Calculated properties

crystal & system & theory & remark & length of the shortest adsorbate-to-surface S-Au bond [Å] \\
\hline
EtSH adsorbed on bare Au(111) & coverage 0.86 per nm², intact & vdW-DF2 & the real surface's reconstruction is left out & 2.80 \\